We ran BEEF-vdW on Mn₃Pd₅ [No. 123] (NSP calculation) (remark: doubtful: it includes the strain energy of another functional's geometry) and found that its energy referenced to the solution from a ferromagnetic initial guess is 1215 meV per Mn atom.
We ran LDA on Ag₄Au₂Mn₂Pd₃ [No. 12] (NSP calculation) (remark: doubtful: it includes the strain energy of another functional's geometry) and found that its energy referenced to the solution from a ferromagnetic initial guess is 1348 meV per Mn atom.
We ran BEEF-vdW on F₂Mn₂OSe₂Sr₂ [No. 139] (AFM, alternating (101) planes) (remark: doubtful: it includes the strain energy of another functional's geometry) and found that its energy referenced to the solution from a ferromagnetic initial guess is -322.6 meV per Mn atom.
We ran AM05 on AlGaGe₂Mn₂ [No. 74] (NSP calculation) (remark: doubtful: it includes the strain energy of another functional's geometry) and found that its energy referenced to the solution from a ferromagnetic initial guess is 155.1 meV per Mn atom.
When Cd3MnTe4 [R3m] (spins alternating (10-10) planes) is calculated with HSE06 (remark: doubtful: it includes the strain energy of another functional's geometry), the energy referenced to the solution from a ferromagnetic initial guess is -14.90 meV per Mn atom.
When Hf₂MnPt₉ [No. 123] (AFM, alternating (001) planes) is calculated with HSE06 (remark: doubtful: it includes the strain energy of another functional's geometry), the energy referenced to the solution from a ferromagnetic initial guess is -36.24 meV per Mn atom.
When BaCF₂MnO₃ [No. 176] (AFM, alternating (0001) planes) is calculated with LDA (remark: doubtful: it includes the strain energy of another functional's geometry), the energy referenced to the solution from a ferromagnetic initial guess is -0.09 meV per Mn atom.
When CdMnNbO₆Zn [No. 1] (NSP calculation) is calculated with r²SCAN+rVV10 (remark: doubtful: it includes the strain energy of another functional's geometry), the energy referenced to the solution from a ferromagnetic initial guess is 2130 meV per Mn atom.
When Na2MnF6 [P-31m] (no spin) is calculated with LDA (remark: doubtful: it includes the strain energy of another functional's geometry), the energy referenced to the solution from a ferromagnetic initial guess is 1945 meV per Mn atom.
We ran TM on Y2MnS4 [Cmc21] (no spin) (remark: doubtful: it includes the strain energy of another functional's geometry) and found that its energy referenced to the solution from a ferromagnetic initial guess is 1257 meV per Mn atom.
When Mg2MnIBr5 [Cm] (no spin) is calculated with r²SCAN+rVV10, the energy referenced to the solution from a ferromagnetic initial guess is 3387 meV per Mn atom.
When manganic fluoride [No. 221] (AFM, alternating (111) planes) is calculated with RPA@r²SCAN (remark: doubtful: it includes the strain energy of another functional's geometry), the energy referenced to the solution from a ferromagnetic initial guess is 156.3 meV per Mn atom.
We ran HISS on Y3MnAl3SiGe [P-6] (spins alternating (10-10) planes) (remark: doubtful: it includes the strain energy of another functional's geometry) and found that its energy referenced to the solution from a ferromagnetic initial guess is -9.54 meV per Mn atom.
We ran LDA on MnPd₈ [No. 139] (NSP calculation) (remark: doubtful: it includes the strain energy of another functional's geometry) and found that its energy referenced to the solution from a ferromagnetic initial guess is 999.4 meV per Mn atom.
We ran WC on MnNbTa [No. 74] (NSP calculation) (remark: doubtful: it includes the strain energy of another functional's geometry) and found that its energy referenced to the solution from a ferromagnetic initial guess is 17.70 meV per Mn atom.
We ran PBEsol+U on F₆MnTc [No. 225] (NSP calculation) and found that its energy referenced to the solution from a ferromagnetic initial guess is 5267 meV per Mn atom.
When thortveitite-type manganese(II) diarsenate (AFM, alternating (001) planes) is calculated with optPBE-vdW (remark: doubtful: it includes the strain energy of another functional's geometry), the energy referenced to the solution from a ferromagnetic initial guess is -15.10 meV per Mn atom.
When Mn2Ge [P63/mmc] (no spin) is calculated with LDA (remark: doubtful: it includes the strain energy of another functional's geometry), the energy referenced to the solution from a ferromagnetic initial guess is 265.6 meV per Mn atom.
When Cd₄MnPd₅ [No. 123] (AFM, alternating (001) planes) is calculated with PBEsol (remark: doubtful), the energy referenced to the solution from a ferromagnetic initial guess is 26.61 meV per Mn atom.
We ran WC on Mn₃Se₂Sn₂ [No. 166] (NSP calculation) (remark: doubtful: it includes the strain energy of another functional's geometry) and found that its energy referenced to the solution from a ferromagnetic initial guess is 491.6 meV per Mn atom.
We ran PBEsol+SOC on MnSe₅Ta [No. 11] (AFM, alternating (010) planes) (remark: doubtful: it includes the strain energy of another functional's geometry) and found that its energy referenced to the solution from a ferromagnetic initial guess is -17.44 meV per Mn atom.
We ran r2SCAN on Ca₃Mn₂N₄ [No. 12] (NSP calculation) (remark: doubtful: it includes the strain energy of another functional's geometry) and found that its energy referenced to the solution from a ferromagnetic initial guess is 79.99 meV per Mn atom.
We ran LDA on GeMnSe₄ [No. 12] (AFM, alternating (010) planes) (remark: doubtful: it includes the strain energy of another functional's geometry) and found that its energy referenced to the solution from a ferromagnetic initial guess is 14.99 meV per Mn atom.
When Ge₂MnOS₆Sr₂ [No. 113] (NSP calculation) is calculated with PBEsol, the energy referenced to the solution from a ferromagnetic initial guess is 1681 meV per Mn atom.